DFT results

| Compound | System | Functional | Remark | Result |
|---|---|---|---|---|
| conversion of the ring species cyclo[CH(O)CHCHCHCHCH]* to cyclo[CCH(O)CHCHCHCH]* with release of H* onto Mo(111) | - | optB88-vdW//rev-vdW-DF2 | the same calculation in rev-vdW-DF2 missed its lab check | Ea from the adsorbed reactant 0.74 eV |
| N2H4* → 2 NH2* step on Ru(0001) bearing an adlayer of 9.8 NH/nm² | 1.02 nm² cell | r2SCAN+rVV10//rev-vdW-DF2 | the same calculation in rev-vdW-DF2 missed its lab check on clean surfaces' barriers; the layer rearranges into a higher form than its reference, and a lower one may exist; the barrier may be too high, as the path starts above the reactants' lowest state | Ea from the adsorbed reactant 0.62 eV; reverse activation energy relative to the separately adsorbed products 1.84 eV |